Simulation summary

Within r2SCAN, CaLuRu4Ge4 [P4/mmm, No. 123] is found to have a net moment of 0.0 μB per atom.

Within HSEsol, RbBiHf2O6 [Amm2, No. 38] is found to have a net moment of 0.0 μB per atom.

ZnZr2N2Cl4 [R-3m, No. 166] was studied in r2SCAN+rVV10, where its net moment equals 0.0 μB per atom.

Within r2SCAN, U2Cr2C3 [C2/m, No. 12] (remark: the magnetic order is undecided) is found to have a net moment of 0.0 μB per atom.

Within r2SCAN, Pb2MgOsO6 [I4/m, No. 87] (remark: the magnetic order is undecided) is found to have a net moment of 0.0 μB per atom.

Hg7Ga11Ge7P25 [P1, No. 1] was studied in r2SCAN, where its net moment equals 0.0 μB per atom.

Within r2SCAN+U, Cu2TiF8 [P-1, No. 2] is found to have a net moment of 0.0 μB per atom.

Within r2SCAN, RbLiCaTe2 [I-4m2, No. 119] is found to have a net moment of 0.0 μB per atom.

Within r2SCAN, potassium hexafluoroiridate(IV) [P-3m1, No. 164] is found to have a net moment of 0.0 μB per atom.

Li3Fe5S8 [P-4] was studied in r2SCAN, where its net moment equals 0.2 μB per atom.

NbVCl6 [R-3, No. 148] was studied in r2SCAN+U, where its net moment equals 0.0 μB per atom.

Within r2SCAN+U+rVV10, Rb2MnTiBr6 [Pmma, No. 51] is found to have a net moment of 0.0 μB per atom.

Within PBE, KMgSb [P4/nmm, No. 129] is found to have a net moment of 0.0 μB per atom.

Co3SiH [I4/mcm, No. 140] was studied in r2SCAN (remark: the magnetic order is undecided), where its net moment equals 0.4 μB per atom.

NaMnTiF6 [P42nm] was studied in r2SCAN, where its net moment equals 0.0 μB per atom.

VRe4N3 [P-6m2, No. 187] was studied in r2SCAN, where its net moment equals 0.0 μB per atom.

Pt3Br2Cl4 [Immm, No. 71] was studied in rev-vdW-DF2, where its net moment equals 0.0 μB per atom.

Ti7B10C2 [P-6m2, No. 187] was studied in PBE, where its net moment equals 0.0 μB per atom.

Within r2SCAN, PbBeGeO4 [Cm, No. 8] is found to have a net moment of 0.0 μB per atom.

Within r2SCAN, aluminium selenide [Cc, No. 9] is found to have a net moment of 0.0 μB per atom.

Within r2SCAN, potassium enneachloroditungstate(III) [R32, No. 155] is found to have a net moment of 0.0 μB per atom.

Within r2SCAN, KIn5S8 [C2/m, No. 12] is found to have a net moment of 0.0 μB per atom.

Within r2SCAN, Fe6Rh2N [I4/mmm, No. 139] is found to have a net moment of 2.2 μB per atom.

Cs2RbMnCl6 [C2/m, No. 12] was studied in r2SCAN+rVV10 (remark: the magnetic order is undecided), where its net moment equals 0.4 μB per atom.